{"formula": "AlTaO4", "sg": "Cmmm", "xc": "DFT (PBEsol)", "remark": "without LO-TO splitting", "top optical phonon [cm-1]": 841}
{"formula": "FrAgCu2Se2", "sg": "C2/m", "case": "-2% biaxial strain in the (010) plane", "xc": "r2SCAN meta-GGA", "remark": "without LO-TO splitting", "top optical phonon [cm-1]": 326}
{"formula": "SrCuSbF", "sg": "P4/nmm", "xc": "r2SCAN meta-GGA", "remark": "without LO-TO splitting", "top optical phonon [cm-1]": 305}
{"formula": "HfSn2Te6", "sg": "P-3m1", "xc": "r²SCAN+D3(BJ)", "remark": "without LO-TO splitting", "top optical phonon [cm-1]": 195}